Simulation summary

Calculations on Zn solute occupying a host-atom site in the Σ5 (210)/[001] symmetric tilt GB of fcc Cu (one Zn atom per 0.14 nm² of boundary, pulled along its normal at 0 K with the lateral lattice held, 30-site bicrystal 3.6 Å across at its narrowest with boundaries 12 Å apart) with PBEsol (remark: not checked against measurements; usually a few % past an instability) yield a maximum normal stress in a first-principles tensile test of 19.0 GPa.